gas-phase oxidative addition CuCp + SiH4 → CuH(SiH3)Cp; r2SCAN-D4//ωB97X-D3(BJ) (remark: the same calculation in ωB97M-V missed its lab check on transition metals' reaction enthalpies; a species has a lower, rearranged form; a species is a high-lying triplet, not what would really form); molar reaction enthalpy Δ_rH at T = 298 K 88.9 kJ/mol
amorphous In-Zn oxide (In:Zn = 2:1), O atom (bonded to 3 In and 1 Zn; 3.86 Å from the defect) at an O vacancy (charge +2; the missing O was bonded to 2 In and 2 Zn; nearest metals Zn at 2.0 Å, In at 2.2 Å, Zn at 2.3 Å, In at 2.4 Å and In at 3.6 Å); r2SCAN meta-GGA (remark: not checked against measurements; a learned potential made the glass; includes a lasting rearrangement of the glass; without the cell's charged background, about 0.2 eV higher per unit of positive charge; with the core hole its sign may differ); initial-state O 1s core-level shift (CLS) from the mean O binding energy in the defect-free film -0.08 eV; initial-state chemical shift of the O 1s XPS binding energy from the same atom's defect-free value -0.42 eV
ordered Ga0.875Al0.125As in F-43m, Cl in an interstitial position, ordered alloy; DD-RSH-CAM; shortest Cl–Al bond length, q = +1 2.18 Å; shortest Cl–Al bond length, q = -1 2.27 Å
bare anatase TiO2(101), ordered monolayer of the carboxylic acid C7H5F9O2 (R-COOH → RCOO* + H*, R = 1H,1H,2H,2H-perfluorohexyl, H* on a surface anion), 3.45 molecules per nm², 2 per cell; optB88-vdW on rev-vdW-DF2 geometries (remark: this kind of calculation missed its lab check; such changes were mostly too negative); WF shift vs. uncoated substrate (flat-band vacuum-level step) 0.62 eV
amorphous oxide with a metal composition of In:Ga:Zn = 2:3:1, O atom (bonded to 1 In and 2 Ga; 2.85 Å from the defect) at an O vacancy with one H 2.5 Å away (charge -1; as H on metal; the missing O was bonded to 2 Ga and 1 Zn; the metals nearest to the vacant site are Ga at 1.4 Å, Zn at 1.6 Å, Ga at 2.9 Å, Ga at 3.4 Å and Zn at 3.4 Å); r2SCAN meta-GGA (remark: not checked against measurements; a learned potential made the glass; metals trap two of the electrons, and in HSE06 such forms are almost never as stable as charge +1; without the cell's charged background, about 0.2 eV higher per unit of positive charge; with the core hole its sign may differ); initial-state O 1s core-level shift (CLS) from the mean O binding energy in the defect-free film 0.08 eV; initial-state chemical shift of the O 1s XPS binding energy from the same atom's defect-free value -0.44 eV
bare RuO2(110), etch step CCl4(g) → CCl3 (on 1 Ru) + Cl (on 1 Ru), where the CCl3 is held only through its Cl, with no bond from its C to the surface (CCl4 breaking its C-Cl bond), 1.18 nm² cell; r2SCAN+rVV10 (remark: not checked against measurements; a far lower form of the product probably exists; r2SCAN+rVV10's magnetism here may be an artefact); reaction energy from the separated reactants to the product -0.94 eV
bare (0001)-oriented Ru, band of the antisymmetric C-H stretch of CH3 bonded to three Ru (4 modes per cell) at the reacting site before the step AlMe2* → AlMe* + Me* (earlier: AlMe3 monomer dissociates at its bond to Me), 1.0 nm² supercell; r2SCAN+rVV10 (remark: not checked against measurements; one Me had left the Al atom beforehand, which the equation doesn't show; other bonds also changed, which the equation doesn't show); infrared intensity per cell for polarization perpendicular to the surface 0.1 km/mol
exit-channel complex of the gas-phase protolysis Hf(N(CH3)2)4 + HCOOH ⟶ Hf(N(CH3)2)3(HCOO) + HN(CH3)2, in the singlet electronic state; ωB97X-D3(BJ); Hf–N distance (bond broken in the reaction) 2.49 Å; Mayer bond order of the reaction's scissile Hf–N bond 0.30; H–O distance (bond broken in the reaction) 2.74 Å; Mayer bond order of the reaction's scissile H–O bond 0.00; Hf–O distance (bond formed in the reaction) 2.29 Å; MBO(Hf–O) for the bond formed during the reaction 0.91
Ta2C in P-3m1, Rh migration by the interstitial mechanism; r2SCAN meta-GGA; QTAIM (Bader) net atomic charge of Rh at the saddle point -0.92 e; magnetic moment of Rh at the transition state 0 μ_B; relaxation volume at the saddle point 22.9 Å³; minimum Rh-C distance at the transition state 2.02 Å; minimum Rh-Ta distance at the transition state 2.16 Å
Cu in Fm-3m, pure shear stress on the (001) plane in the [110] direction; RPBE (remark: past the first instability in r2SCAN); true (Cauchy) shear stress when sheared by 14% 7.25 GPa
ring cleavage of surface-bound cyclo[C(CH3)(O)CHCCCH] to give the open-chain species CH3C(O)CHCCCH* on Rh(100); rev-vdW-DF2 (remark: this method missed its lab check); transition-state energy relative to the adsorbed reactant 1.12 eV
amorphous gallium zinc oxide with an atomic Ga:Zn ratio of 5:1, O atom (bonded to 3 Ga; 3.28 Å from the defect) at an O vacancy (charge +2; the missing O was bonded to 3 Ga; nearest metals Ga at 2.0 Å, Ga at 2.2 Å, Ga at 2.2 Å, Ga at 3.1 Å and Ga at 3.6 Å); HSE06 on r2SCAN geometries (remark: such values missed their lab check; a learned potential made the glass; the sign means little, as η is near 1); ¹⁷O NMR quadrupolar coupling parameter C_Q 4.54 MHz